HSE06 predicts that Tl6SePo2(100) in #12 (thickness t = 8.9 Å) has a density of electronic states g(E) within roughly 0.2 eV on either side of the Fermi level of 0.052 states/eV per atom.
LDA gives the (100) surface of HfCoSi in P4/nmm (9.2 Å film) a density of electronic states g(E) within roughly 0.2 eV on either side of the Fermi level of 0.703 states/eV per atom.
r2SCAN predicts that the La-Pd-Cu compound La2Pd2Cu in #71 has a unit cell dimension a of 4.591 angstrom, a b-axis length of 5.669 angstrom and a unit cell dimension c of 8.558 angstrom.
r2SCAN gives a (11-20)-oriented surface of calcium copper antimonide (CaCuSb) in #194 (thickness t = 4.4 Å) a surface formation energy of 0.9 J/m².
HSE06 gives the (010) surface of PtCu2Al in C2/m (5.5 Å film) (remark: doubtful: it includes the strain energy of another functional's geometry) a surface formation energy of 1.8 J/m².
GW (G₀W₀@HSE06) gives a chlorine-on-oxygen substitution (Cl_O) (site 2 of 3) in lanthanum tungsten oxide (La2WO6) in #14 (doped with 8.33% chlorine) a calculated largest eigenvalue gap in the neighborhood of the Fermi level of 3.072 eV and a calculated electronic gap between occupied and empty levels of 2.450 eV.
r2SCAN gives Pb6S2Se3Te in C2/m a calculated largest eigenvalue gap in the neighborhood of the Fermi level of 0.595 eV and a calculated electronic gap between occupied and empty levels of 0.595 eV.
PBEsol predicts that the (10-10) surface of BaPt2In in P63/mmc (12.0 Å film) has a work function of 3.6 eV.